When a substitutional niobium impurity at the hafnium site (Nb_Hf) in monoclinic hafnium oxide (space group P21/c, no. 14) (charge 0, spin 1/2, about C1 symmetry, nucleus: Hf with 7 O at 2.03 to 2.26 Å, 3.28 Å from the atom with the most spin) is calculated with r²SCAN on HSE06 geometries (remark: hardly checked against measurements for such a metal; the isotropic part lacks core polarization), the ¹⁷⁷Hf isotropic hyperfine parameter a_iso is 6.68 MHz and the dipolar ¹⁷⁷Hf hyperfine coupling constant T (A∥ = a_iso + 2T) is 0.26 MHz.